DFT results

Calculations on the (010) surface of α-MoO3 with 10.8 HF per nm² adsorbed on the clean surface (surface unit cell of 1.29 nm²) with r2SCAN+rVV10 (remark: a rebuilt layer, which a real surface needn't reach; the slab may be too thin) yield a valence-band maximum (VBM) of the upper half-slab on the absolute vacuum scale of -8.39 eV and a CBM of the slab's upper half vs. vacuum of -5.76 eV.
With HSE06//r2SCAN+rVV10, we obtain for diamond(100)-(2×1), with one H on each dimer atom, after replacing 15.8 H per nm² by Br (surface unit cell of 1.01 nm²) (remark: a rebuilt layer, which a real surface needn't reach; r2SCAN+rVV10 missed its lab check on level shifts) a valence-band maximum (VBM) of the upper half-slab on the absolute vacuum scale of -5.90 eV and a CBM of the slab's upper half vs. vacuum of -3.69 eV.